Simulation summary

monoclinic KCrP2O7 [C2], on the lattice of KCrAs2O7 by r²SCAN → magnetic moment 0.27 Bohr magnetons per atom
orthorhombic KTlCrO3 [Cmcm] by r²SCAN → magnetic moment 0.00 Bohr magnetons per atom
Ir [Im-3m] by PBE → magnetic moment 0.60 Bohr magnetons per atom
V3Mo2B [P4132] by PBE → magnetic moment 0.00 Bohr magnetons per atom